Calculations on H migration by the interstitial mechanism in alpha-quartz GeO2 (P3121) (path: the lowest for long-range travel, charge +1) with r2SCAN (remark: a rival form or path lies close; not checked against measurements) yield a volume of migration, defined as +∂Em/∂p of -4.4 Å^3, a strain derivative of the migration barrier for biaxial strain in the (001) plane (tensile positive) of 25 meV/%, a minimum strain derivative of the migration barrier over orientations, uniaxial stress along [100] (tensile strain positive) of -13 meV/% and a maximum strain derivative of the migration barrier over orientations, uniaxial stress along [100] (tensile strain positive) of 33 meV/%.

Calculations on the aqueous conversion of [Sr(HPO4)(H2O)7] (square antiprismatic, singlet, ligand bound by 1 phosphoryl O, protonated at phosphoryl O) to [Sr(HPO4)(H2O)6] (pentagonal bipyramidal, singlet, ligand bound by 1 phosphoryl O, protonated at phosphoryl O) (balanced by liquid water; ligand, in any protonation state: phosphate) with ωB97M-V/SMD//B3LYP-D4 with no outer waters (remark: not checked against measurements) yield a standard free energy change ΔG° at 25 °C of 9.0 kJ mol⁻¹.

With r2SCAN, we obtain for an H on metal at interstitial H (charge -1) in amorphous In-Ga-Zn-O (In:Ga:Zn = 5:1:3) (remark: such values missed their lab check, which had only other elements; a learned potential made the glass; some sites include a lasting rearrangement of the glass; most sites probably have a lower form) a mean magnitude of the ²H quadrupolar coupling constant C_Q over 16 sites of 0.052 MHz, a ²H quadrupole coupling e²qQ/h (C_Q), smallest magnitude among 16 sites of 0.022 MHz, a largest absolute ²H quadrupole coupling constant C_Q among 16 sites of 0.096 MHz, a standard deviation (1σ) of the magnitude of the ²H quadrupolar coupling constant C_Q over 16 sites of 0.022 MHz, a size of the quadrupole coupling C_Q of ²H (mean over the 4 sites where it's bonded to 2 In) of 0.042 MHz and a size of the quadrupole coupling C_Q of ²H (mean over the 5 sites where it's bonded to 1 In and 1 Zn) of 0.060 MHz.

Calculations on interstitial B in a stack of amorphous Al2O3 between Mo(110) electrodes (1.6 Å from the electrode's outer plane at interface 1, 8.9×10¹³ per cm²) with LAK (remark: one site in one model; unstable Bader basins) yield a Bader electron transfer from the defect to the electrode of -0.93 and a Bader charge on B of -2.32 e.

Calculations on 4H hexagonal PbTiO3 (stress-free, space group Cmc21) with r2SCAN+rVV10 (remark: not checked against measurements; functionals give different forms of the 4H hexagonal cell; the 4H hexagonal cell's phonons weren't tested) yield an average distance from Pb to its bonded neighbors of 2.558 Å, an effective coordination number of Pb of 6.1, an average distance from Ti to its bonded neighbors of 1.905 Å and an effective coordination number of Ti of 4.8.

With transition-state theory on HSE06-D3(BJ)//r2SCAN+rVV10, we obtain for the reaction O-H* + HfCpCl3 → O-Hf(C5H5)Cl2* + HCl (HfCpCl3 = trichloro(cyclopentadienyl)hafnium) at a full inhibitor layer of acetic acid (bound by AcOH + OH* → C2H3O2* + H2O; 3.4 per nm²), less one molecule per cell, on a-SiO2 (4.1 OH/nm²) (lateral cell area 1.45 nm², under 10 Pa of gas) (remark: not checked against measurements; one patch of a glass that a learned potential made; the slab has a lower form; with estimated vibrations) a log10 of the site-normalised net rate (s⁻¹) at 150 °C, parallel reactions not considered of 1.9, a log10 of the site-normalised net rate (s⁻¹) at 250 °C, parallel reactions not considered of 1.3 and a log10 of the site-normalised net rate (s⁻¹) at 350 °C, parallel reactions not considered of 1.0.

With r2SCAN+rVV10, we obtain for tetrakis(tert-butoxo)hafnium adsorbed on a full inhibitor layer of (dimethylamino)trimethylsilane (bound by SiMe3(NMe2) → SiC5H14N* + ½ H2; 1.9 per nm²) on Ru (0001), bare (A = 1.57 nm² per cell) (remark: not checked against measurements) a ΔE_ads for the molecularly adsorbed state (negative = stable) of -0.46 eV.

Calculations on a Ga atom (bonded to 4 O at 1.87 to 1.96 Å) in amorphous In-Ga-Zn-O (In:Ga:Zn = 1:3:2) (quenched sample no. 2, free of defects) with r2SCAN (remark: such values missed their lab check; a learned potential made the glass; the sign means little, as η is near 1) yield a ⁷¹Ga quadrupolar coupling constant C_Q of -16.2 MHz and a η (EFG) of 0.93.